At the SCAN+rVV10 level, tetragonal La2Pt3NiAl4 (P-4m2) shows a density of states within about 0.4 eV of the Fermi energy of 0.690 states/eV per atom.
According to DFT-PBEsol, Hf2Co6B (P4/mmm) has a density of states within about 0.4 eV of the Fermi energy of 0.906 states/eV per atom, a degree of spin polarisation around EF of -37.44 % and a highest spin moment of any atom of 0.651 μ_B.
According to r²SCAN+SOC, a (1 0 0)-oriented surface of monoclinic Hf2Ta3Si4 (P21/c) (12.8 Å slab) has a work function Φ of 4.73 eV.
According to r²SCAN+rVV10, a 2D sheet of trigonal Sn2PtSe6 (P-31m) (1 ML) has a ΔEf of -0.40 eV/atom.
At the r²SCAN+rVV10 level, a (0 0 1)-oriented surface of tetragonal Rh2Zn (I4/mmm) (10.9 Å slab) shows a density of states within about 0.2 eV of the Fermi energy of 1.655 states/eV per atom.
According to r²SCAN+rVV10, a (0 1 0)-oriented surface of monoclinic In3AsS3 (Cm) (8.1 Å slab) has an ionisation energy of 6.13 eV.
According to DFT (LDA), neutral v_Ga (site 2 of 3) in orthorhombic Ga5AlN6 (C222) (24-atom supercell, elemental reference states) (remark: doubtful: it includes the strain energy of another functional's geometry) has a ΔEf of 7.70 eV.
According to DFT-HSE06, Sn substituting for Sb in Zr4Bi2Sb (I-42d) (1 in 4) has a density of states within about 0.4 eV of the Fermi energy of 0.540 states/eV per atom.
At the r²SCAN+D3(BJ) level, a (1 1 0)-oriented surface of tetragonal La5Ag3 (P4/mmm) (13.3 Å slab) shows a computed electronic band gap of 0.00 eV.
According to DFT-HSE06, the (001) surface of BiGaSe3 (P21/m) (20.0 Å film) has a mean NN distance of 2.534 Å, a slab thickness between the outermost nuclei of 18.28 Å and a minimum distance between any two atoms of 2.331 Å.
At the MACE-MPA-0 (machine-learned potential) level, Ge substituting for C (next to 4 Si) in Ta2TiSi2C5 (P3m1) (1 in 15) shows a substitution energy E_sub of 0.86 eV.
According to HSE06+D3, monoclinic Hf3Zr2S8Te2 (Cm) has a computed minimum direct band gap of 0.771 eV.